Calculated properties

compound, symmetry, case, method, remark, result
amorphous ternary oxide containing indium and gallium in a mole ratio of 1 to 2, -, "In atom (neighbours O at 2.10, 2.12, 2.15 and 2.34 Å; H at 1.83 Å; nearest metal Ga at 3.02 Å; 1.83 Å from the defect) at an O vacancy with one H 2.4 Å away (charge 0; as H on metal; the missing O was bonded to 2 In and 1 Ga; the metals nearest to the vacant site are Ga at 1.7 Å, In at 2.0 Å, In at 2.6 Å, In at 3.1 Å and Ga at 3.5 Å)", HSE06 on r²SCAN geometries, a learned potential made the glass; this form is never the stable one in HSE06, net s spin on the atom (in its PAW sphere) 0.004 electrons; net p spin on the atom (in its PAW sphere) 0.005 electrons; net d spin on the atom (in its PAW sphere) 0.004 electrons
the reaction Al(CH3)3Br* → Al(CH3)3* + Br* on Al-terminated Al3Ta(110) precovered with 8.6 C per nm², -, 1.4 nm² cell, RPBE//rev-vdW-DF2, the layer has a lower arrangement that the search missed; the surface itself rearranges; counts from the reactant's rearranged layer; may include a further rebuilding of the surface; the clean surface's value is doubtful, "energy of the transition state less that on the clean surface, both relative to the gas -0.16 eV"
h-BN, -, "complex formed by aluminum replacing boron and silicon replacing boron, at the measured lattice, charge 0, spin 1/2, about C1 symmetry, nucleus: Si with 3 N at 1.68 to 1.71 Å, part of the defect and with the most spin", hybrid DFT (HSE06), -, net spin on the atom (in its Voronoi cell) 0.585 electrons; net s spin on the atom (in its PAW sphere) 0.085 electrons; net p spin on the atom (in its PAW sphere) 0.170 electrons; net d spin on the atom (in its PAW sphere) 0.015 electrons
Zn(C2H5)2/Rh(111) with 1.9 acac nm⁻² preadsorbed, -, "1.57 nm² cell, acac: acetylacetonate", rev-vdW-DF2, "this method missed its lab check on clean surfaces; an adsorbed state may be short-lived; only a state on top of the layer, and a chemisorbed one may have been missed; it may split as it lands", adsorption energy (negative if bound) -0.42 eV
alpha-Al2O3, -, "complex formed by germanium replacing aluminum and magnesium replacing aluminum, charge -1, spin 1/2, about C3 symmetry, nucleus: O with 2 Al at 1.83 to 1.84 Å, 1 Ge at 2.02 Å and 1 Mg at 2.11 Å, 2.02 Å from the atom with the most spin, mean of 3 alike", PBEsol on HSE06 geometries, this charge is never the stable one, isotropic ¹⁷O hyperfine coupling a -54.4 MHz; axial ¹⁷O hyperfine coupling b (A∥ = a + 2b) -9.71 MHz; quadrupole coupling eQVzz/h of ¹⁷O 3.18 MHz; net spin on the atom (in its Voronoi cell) 0.061 electrons
amorphous In-Ga-Zn-O (In:Ga:Zn = 2:1:1), -, "Zn atom (bonded to 4 O; 3.56 Å from the defect) at an O vacancy holding one H (charge +1; as H on metal; the missing O was bonded to 1 In and 2 Ga; nearest metals Ga at 1.7 Å, Ga at 2.2 Å, In at 2.3 Å, In at 3.0 Å and Zn at 3.4 Å)", LAK on r²SCAN geometries, such values missed their lab check; a learned potential made the glass, quadrupole coupling C_Q of ⁶⁷Zn -29.2 MHz
β-Si3N4(0001) surface terminated with 6.0 NH2 and 6.0 NH per nm², -, "band of the N-H stretch of weakly hydrogen-bonded NH bonded to Hf and Si (one mode per cell) at the reacting site before the step N-Hf(NH2)(NMe2)2* + NH3 → N-Hf(NH2)2(NMe2)* + HNMe2 (earlier: Hf(NMe2)4 binds at N-H and loses NMe2 as HNMe2, then NH3 replaces the grafted group's NMe2 with NH2, releasing HNMe2), 1.5 nm² supercell", r²SCAN+rVV10, -, mean length of the stretching bonds 1.013 Å; Cartesian force constant between the bond's two atoms (along the bond) 41.5 eV/Å²; hydrogen-bond length from H to N 2.47 Å
*IrO(CH2CHCHCH2) → *Ir(CH2CHCHCH2) + *O over Ir(211), -, -, harmonic transition-state theory on r²SCAN+rVV10//rev-vdW-DF2, the same calculation in rev-vdW-DF2 missed its lab check on barriers, "log10 of the forward rate constant in s⁻¹ (200 °C) 7.1; log10 of the forward rate constant in s⁻¹ (300 °C) 8.2; log10 of the forward rate constant in s⁻¹ (400 °C) 9.0; log10 of the backward rate constant in s⁻¹ (300 °C, per site at unit coverages) 1.4"
Cs single atom on freestanding 1H-MoS2 (monolayer) with a 21.8° tilt grain boundary of 5-7 dislocation cores and S-S bonds, -, -, r²SCAN+rVV10, this method missed its lab check, "binding energy (at its deepest site, against the free atom, positive if bound) 3.40 eV; energy relative to the free atom (at the transition state for passing through) 6.74 eV; energy relative to bulk Cs (at its deepest site) -2.62 eV; energy relative to bulk Cs (at the transition state for passing through) 7.52 eV; energy relative to an adatom on the pristine sheet (at its deepest site) -1.22 eV; energy relative to an adatom on the pristine sheet (at the transition state for passing through) 8.92 eV"
Ta, "Im-3m, No. 229", migration of the palladium interstitial, optB86b-vdW on r²SCAN geometries, the same calculation in r2SCAN missed its lab check, energy of the highest saddle above the substitutional guest 4.40 eV
amorphous ternary oxide containing indium and gallium in a mole ratio of 3 to 1, -, "In atom (bonded to 6 O at 2.09 to 2.38 Å) (the lower in coupling of 2 such), pristine structure from quench run 8", HSE06 on r²SCAN geometries, "such values missed their lab check, which had only other elements; a learned potential made the glass", quadrupole coupling C_Q of ¹¹⁵In -223 MHz
BCl3 on clean Ru(10-10), -, "coverage 1.09 per nm², reacted: split into BCl (on Ru) and 2 × Cl (on Ru), 2 B-Cl bonds opened", r²SCAN+rVV10, this method missed its lab check; other products may be lower, reactive adsorption energy from the gas (negative if exothermic) -4.41 eV
aluminum arsenide AlAs, -, "complex formed by beryllium replacing aluminum and an interstitial hydrogen atom, energetically preferred configuration in each charge state", DFT (r2SCAN), not checked against measurements, lowest principal value of the elastic dipole (positive if it expands the crystal) (charge 0) -1.7 eV; middle principal value of the elastic dipole (positive if it expands the crystal) (charge 0) -1.7 eV; highest principal value of the elastic dipole (positive if it expands the crystal) (charge 0) 2.2 eV
Si2CN4, "Aea2, No. 41", tungsten replacing silicon, hybrid DFT (HSE06), -, "distance from the W atom to its nearest neighbour, N (charge +2) 1.83 Å; displacement of the W atom from the lattice site (charge +2) 0.07 Å; distance from the W atom to its nearest neighbour, N (charge +1) 1.88 Å; displacement of the W atom from the lattice site (charge +1) 0.17 Å; distance from the W atom to its nearest neighbour, N (charge 0) 1.91 Å; displacement of the W atom from the lattice site (charge 0) 0.28 Å"
fluorine-terminated m-HfO2(-111) with a F surface density of 18.3 nm⁻², -, "reaction Hf(N2H4)* + N2H4(g) → Hf(N2H4)2* at a top Hf atom (originally bonded to 6 F; already out on the surface, 6.3 Å from its lattice site), 1.31 nm² cell of a rebuilt version of the surface", ωB97M-V//r²SCAN+rVV10, "not checked against measurements; the surface has many rebuilt forms, and lower ones may exist; the surface is metastable, as it has a lower form", reaction energy of the ligand's uptake -1.73 eV
adsorbate-free Pd (111) facet, -, "C atom (in C6H18N3Si; bonded to 3 H and N; 3.3 Å above the adsorbate-free surface's top heavy atom) of reacted SiH(NMe2)3 (split into C6H18N3Si (on Pd) and H (on Pd)), adsorbed at a surface density of 0.95 × 10¹⁴ per cm²", r²SCAN on r²SCAN+rVV10 geometries, other products may be lower, "Bader charge of C (ground state) 0.39 e; Bader charge of C (with the core hole, counting its charge) -0.77 e; adsorbate's gain of Bader electrons with the core hole (which overstates the charge transfer) 0.52"
"a 3-atom Re cluster on Si(111), with one CH3 on each top Si atom", -, unreacted with the surface, r²SCAN+rVV10, "this method missed its lab check; rests on an intact structure that is metastable against reacting with the surface; the flat form may be barely stable, or a saddle", energy of the heaped or upright form less the flat-lying form -0.48 eV
amorphous ternary oxide containing indium and zinc in a mole ratio of 5 to 1, -, "O atom (bonded to 4 In; 3.54 Å from the defect) at an O vacancy (charge +2; the missing O was bonded to 4 In; nearest metals In at 2.4 Å, In at 2.4 Å, In at 2.6 Å, In at 2.7 Å and In at 3.6 Å)", HSE06 on r²SCAN geometries, such values missed their lab check; a learned potential made the glass, quadrupole coupling C_Q of ¹⁷O 2.59 MHz
Cl GB diffusion in fcc Cu (along the Σ7 (321)[-111] symmetric tilt GB), -, -, RPBE, the same calculation in r2SCAN missed its lab check, activation energy including any defect formation (along [-111]) 0.87 eV; activation energy including any defect formation (along [1-45]) 0.87 eV
indium gallium zinc oxide InGaZnO4, "P2/m, No. 10", "complex formed by lithium replacing zinc and magnesium replacing zinc, Ga and Zn ordered in rows, charge +1, spin 1, about Cs symmetry, nucleus: O with 1 Ga at 1.92 Å, 1 Li at 1.99 Å and 1 Zn at 2.04 Å, with the most spin, mean of 2 alike", DD-PBE0 on HSE06 geometries, -, isotropic ¹⁷O hyperfine coupling a -25.0 MHz; axial ¹⁷O hyperfine coupling b (A∥ = a + 2b) -63.7 MHz; quadrupole coupling eQVzz/h of ¹⁷O -13.8 MHz; net spin on the atom (in its Voronoi cell) 0.845 electrons
the gas-phase oxidative addition Rh(EtCp) + SiH2Cl2 → RhH(SiHCl2)(EtCp), -, -, ωB97X-D3(BJ), -, Hirshfeld charge on the Rh in the first reactant 0.23 e; Si-H distance (reacting bond in the second reactant) 1.47 Å; Si-H Mayer bond order (reacting bond in the second reactant) 0.94; Hirshfeld charge on the Si in the second reactant 0.35 e
"a-SiOC with 9% C and no H, with a single Co interstitial", -, "charge state -1, ground-state site in each structural model, averaged over models", DFT (r2SCAN), this method missed its lab check; the glass is a bond-switching model, distance from Co to its nearest atom 1.92 Å
"Ge(100)-(2×1), with one H on each dimer atom", -, "reaction Ge-H* + Ti(OiPr)4 → Ge-OiPr* + TiH(OiPr)3 (ligand's swap with surface hydrogen), 1.28 nm² cell", rev-vdW-DF2//r²SCAN+rVV10, not checked against measurements, "overall barrier (largest rise from any state to a later one, desorption included) 1.96 eV"
"Ga:Hf0.25Zr0.75O2 in the antipolar Pbca phase, 12.5 cation% Ga, with compensating V_O on 3.12% of O sites", -, "relaxed lattice parameters and positions (zero stress), one Zr21Hf7Ga4O62 SQS, no configurational averaging", r²SCAN+rVV10, -, volume per cation site 33.01 Å³
clean m-HfO2(001), -, "surface Hf atom (bonded to 4 O, and to 2 O of the adsorbate; 0.8 Å below the adsorbate-free surface's top heavy atom) beside intact adsorbed CoCp(CO)2, adsorbed at a surface density of 0.95 × 10¹⁴ per cm²", r²SCAN+rVV10, "the surface is metastable, as it has a lower form; a bond of the surface opens", shortest bond length Hf-O 1.92 Å; longest bond length Hf-O 2.33 Å; shortest bond length Hf-O (to the adsorbate) 2.06 Å; longest bond length Hf-O (to the adsorbate) 2.23 Å
reaction of Pt(NH2)Cl(CO)2 with NH3 to form Pt(NH2)2(CO)2 and HCl in the gas phase, -, -, r²SCAN-D4//ωB97X-D3(BJ), the same calculation in ωB97M-V missed its lab check on transition metals' reaction enthalpies, reaction enthalpy at 298 K 86.8 kJ/mol
cubic Y2O3, Ia-3, "Sn on Y's site, on the Y site with 6 O neighbours at a mean 2.28 Å, net spin 1 μB at charge 0 and 0 μB at charge -1", hybrid DFT (HSE06), "one charge is never the lowest (negative U); such barriers missed their lab check, and real ones can be far lower", classical capture barrier from the configuration-coordinate curves (electron capture at charge 0) 0.15 eV; Marcus capture barrier (electron capture at charge 0) 0.10 eV
"heavily magnesium-doped BAs (F-43m, 1.1×10²¹ dopant atoms/cm³ on 3.12% of the boron sites)", -, "non-SOC calculation, ordered array of neutral impurities, host at its undoped r2SCAN lattice constants", LAK on r²SCAN geometries, not checked against measurements, shift on doping of the lowest level into which the conduction band edge splits 0.064 eV; spectral weight of the lowest level into which the conduction band edge splits 87 %; shift on doping of the second-lowest level into which the conduction band edge splits 0.124 eV; spectral weight of the second-lowest level into which the conduction band edge splits 8 %
amorphous In-Ga-Zn-O (In:Ga:Zn = 1:3:6), -, "O atom (bonded to 1 Ga and 2 Zn at 1.85 to 1.92 Å) (the higher in coupling of 2 such), pristine structure from quench run 6", DFT (r2SCAN), such values missed their lab check; a learned potential made the glass, quadrupole coupling C_Q of ¹⁷O 5.55 MHz; field-gradient asymmetry η 0.46
Ti substituting for Mo at the (114)[1-10] symmetric tilt grain boundary in C11b MoSi2, -, one solute atom per 0.81 nm², RPBE, not checked against measurements, segregation energy from a substitutional site in bulk MoSi2 (negative if bound) (most stable site) -0.63 eV
ZrSiO4, "I41/amd, No. 141", "complex formed by an interstitial hydrogen atom and an interstitial hydrogen atom, charge 0, C2 symmetry, local vibrational mode: the 2nd highest of 2, mainly a rattling of the whole H2 molecule", RPBE at r²SCAN's lattice, -, harmonic wavenumber 1146 cm-1
α-cristobalite SiO2(101) with 4.9 single silanols per nm², -, "reaction O-Zr(NEtMe)3* + N2H4 → O-Zr(NEtMe)2(NHNH2)* + HNEtMe (co-reactant's ligand exchange; following O-H* + Zr(NEtMe)4 → O-Zr(NEtMe)3* + HNEtMe; the grafted Zr is bonded to one O and one OH of the surface), 1.63 nm² cell", r²SCAN+rVV10, other bonds change too, zero-point correction to the reaction energy (from the separated reactants to the separated products) 0.06 eV